{"formula": "reaction W((CH3)3CN)2(N(CH3)2)2(g) + 4 N2H4(g) → W(s) + 12 HCN(g) + 17 H2(g)", "xc": "r²SCAN+rVV10//rev-vdW-DF2", "remark": "this method missed its lab check, putting depositions too far uphill", "ZPE-uncorrected reaction energy (electronic energies only) [eV]": 23.23, "free energy change of the reaction at 200 °C, 1 bar of each gas [eV]": 2.94, "free energy change of the reaction at 300 °C, 1 bar of each gas [eV]": -0.35, "free energy change of the reaction at 400 °C, 1 bar of each gas [eV]": -3.68}
{"formula": "reaction Ti(C6H6)2(g) + 3 AlH3(N(CH3)3)(g) → Al3Ti(s) + C6H6(g) + 3 N(CH3)3(g) + CH3CH2CH3(g) + 5/4 C2H4(g) + 1/2 CH4(g)", "xc": "rev-vdW-DF2", "remark": "this method missed its lab check, putting depositions too far uphill", "ZPE-uncorrected reaction energy (electronic energies only) [eV]": -3.52, "free energy change of the reaction at 200 °C, 1 bar of each gas [eV]": -4.76, "free energy change of the reaction at 300 °C, 1 bar of each gas [eV]": -5.15, "free energy change of the reaction at 400 °C, 1 bar of each gas [eV]": -5.52}
{"formula": "reaction 3 HfCl4(g) + 4 NH3(g) → Hf3N4(s) + 12 HCl(g)", "xc": "RPBE//rev-vdW-DF2", "remark": "this method missed its lab check, putting depositions too far uphill", "ZPE-uncorrected reaction energy (electronic energies only) [eV]": 10.74, "free energy change of the reaction at 200 °C, 1 bar of each gas [eV]": 7.10, "free energy change of the reaction at 300 °C, 1 bar of each gas [eV]": 6.59, "free energy change of the reaction at 400 °C, 1 bar of each gas [eV]": 6.06}
{"formula": "the reaction Hf(N(CH3)2)4(g) + 4 SiH2I2(g) → HfSi2(s) + 2 SiI4(g) + 4 CH3NCH2(g) + 6 H2(g)", "xc": "rev-vdW-DF2", "remark": "this method missed its lab check, putting depositions too far uphill", "ZPE-uncorrected reaction energy (electronic energies only) [eV]": 4.58, "free energy change of the reaction at 200 °C, 1 bar of each gas [eV]": -0.13, "free energy change of the reaction at 300 °C, 1 bar of each gas [eV]": -0.95, "free energy change of the reaction at 400 °C, 1 bar of each gas [eV]": -1.77}